Calculated properties

cubic YP (space group Fm-3m), (001) facet, film thickness 14.0 Å by rev-vdW-DF2 (remark: doubtful: it includes the strain energy of another functional's geometry) -> surface energy σ 0.96 J/m^2
hexagonal Ga2La (space group P6/mmm), neutral vacancy on the Ga sublattice, supercell size: 24 atoms by PBEsol -> N(E) within ~0.4 eV of EF 0.663 states/eV per atom
Na3Y3Se2S4 (space group P-1) by SevenNet-0 (machine-learned potential) -> formation energy -1.81 eV per atom
trigonal W2SeTe3 (space group P3m1), Ta substituting for W (next to 3 Se and 3 Te), 12.5% Ta substitution by rev-vdW-DF2 -> a 3.501 Å, lattice parameter c 13.71 Å, ⟨dNN⟩ (dopant site, 6-fold coordination) 2.684 Å, relative change in mean atomic volume 0.414 %
Ge11Si (space group P3m1), neutral Si-on-Ge antisite (site 8 of 11), 48-atom cell, Si-rich by PBEsol -> E_f 0.09 eV
cubic RbBr (space group Pm-3m), (110) facet, film thickness 5.6 Å by RPBE (remark: doubtful: it includes the strain energy of another functional's geometry) -> surface energy σ 0.02 J/m^2
tetragonal Al2Zn2Pt7Pd5 (space group I-42m) by PET-OMat-S (machine-learned potential) -> polycrystalline transverse sound velocity 1.899 km s⁻¹, Debye temperature ΘD from the average sound velocity 258.3 K
MnBi2S2Te2 (space group R3m) by LDA -> net magnetization 0.71 Bohr magnetons per atom
zincblende CdS, (110) facet, film thickness 12.4 Å by PET-MAD-S 1.6 (machine-learned potential) -> surface energy σ 0.45 J/m^2
Sr2FeH6 (space group Fm-3m), (111) surface, 8.6 Å film by TPSS (remark: doubtful: it includes the strain energy of another functional's geometry) -> surface energy σ 0.49 J/m^2
MnP-type NiGe, (010) facet, film thickness 7.0 Å by AM05 -> calculated energy gap 0.00 eV
Si4C (space group I-4m2), (100) surface, 7.0 Å film by PBEsol -> calculated energy gap 0.00 eV; vs lab value: Si0.8C0.2 (alloy, amorphous): band gap 2.0 eV (film, plasma-deposited from SiH4 and C2H4)
tetragonal TiZrSr2O6 (space group I4/m), N substituting for O (6-fold site), 16.7% N substitution by LDA+U -> total spin magnetic moment of the cell 1 μB, largest local spin magnetic moment μ_spin 0.612 μB
trigonal GaInP2 (space group P3m1), (11-20) facet, film thickness 8.0 Å by PBEsol -> ionization potential 5.44 eV
orthorhombic ZnO (space group Immm), neutral vacancy on the Zn sublattice, (110)-oriented, in-plane biaxial strain of -1%, supercell size 32 atoms by LDA -> total spin magnetic moment of the cell 1.968 μB, largest local spin magnetic moment μ_spin 0.144 μB
cubic Al4Ni3Co (space group Im-3m), Sn substituting for Al, substitution level 1/16 by PBEsol -> N(E) within ~0.4 eV of EF 0.545 states/eV per atom, spin polarization around the Fermi energy -9.08 %, largest local spin magnetic moment μ_spin 0.403 μB